When a neutral missing Ta atom (Va_Ta) (site 1 of 3) in Ta4NbV3C8 in Pmm2, #25 (32-atom cell) is calculated with DFT-PBEsol, the electronic density of states near the Fermi level (within about 0.4 eV) is 0.373 states/eV per atom. When a neutral missing Ga atom (v_Ga) (4-fold site) in Ba2In5Ga3 in P-4m2, #115 (30-atom cell) is calculated with HISS, the electronic density of states near the Fermi level (within about 0.4 eV) is 0.230 states/eV per atom. We ran vdW-DF2 on Ga at the Zn position (Ga_Zn) in Y2CuZnAs2O2 in P-4m2, #115 (1 in 4) and found that its electronic density of states near the Fermi level (within about 0.4 eV) is 0.188 states/eV per atom. When Al substituting for Mn in La2CoMnO6 in R-3 (1 in 4) is calculated with DFT-r2SCAN, the electronic density of states near the Fermi level (within about 0.4 eV) is 0.214 states/eV per atom, the spin polarisation in the vicinity of the Fermi level is -85.53 %, the net spin magnetic moment per cell is 22 μB and the max. atomic spin moment ms is 2.783 μB. When HfNbNiSi2 in C2/m, #12 is calculated with DFT-HSE06, the electronic density of states near the Fermi level (within about 0.4 eV) is 0.363 states/eV per atom. We ran r²SCAN+SOC on neutral In on the Bi site (In_Bi) (next to 8 Bi and 4 Ca) in Ca2InBi5 in I4/mmm, #139 (32-atom cell) and found that its electronic density of states near the Fermi level (within about 0.4 eV) is 0.471 states/eV per atom. We ran LAK on C15 TaV2 and found that its electronic density of states near the Fermi level (within about 0.4 eV) is 1.498 states/eV per atom. When Mn substituting for V (next to 8 V) in V7Ru in Im-3m (1 in 28) is calculated with r²SCAN+rVV10, the electronic density of states near the Fermi level (within about 0.4 eV) is 1.170 states/eV per atom.